Crystal, Case, Method, Remark, C_Q(⁷¹Ga) [MHz], Electric-field-gradient (EFG) asymmetry η
low-density amorphous InGaZnO4 (5.24 g/cm³), "Ga atom (bonded to 5 O; 3.64 Å from the defect) at interstitial H (charge -1; as H on metal; nearest metals Ga at 1.5 Å, Zn at 2.7 Å, Ga at 2.8 Å, Ga at 3.0 Å and In at 3.0 Å)", r2SCAN meta-GGA, such values missed their lab check; a learned potential made the glass; usually not the lowest form at this charge, -23.1, 0.42